Calculated properties

compound; symmetry; functional; result
PbTl₂O₄; Fd3̄m, cubic; r2SCAN meta-GGA; enthalpy of formation -0.89 eV atom⁻¹
ZnSn4; I4/mmm; r2SCAN meta-GGA; "zinc 3d density of states at the Fermi energy per eV per zinc atom 0.018; tin 5s density of states at the Fermi energy per eV per tin atom 0.083; tin 5p density of states at the Fermi energy per eV per tin atom 0.43"
Au₂PtPd₃; P4/mmm, tetragonal; r2SCAN meta-GGA; "mean Pd Bader volume 14.7 Å³; mean Pt Bader volume 16.4 Å³; mean Au Bader volume 17.1 Å³"
BaCuAmO2(BO3); P4bm; r2SCAN meta-GGA; average volume per atom 12.6 Å³ per atom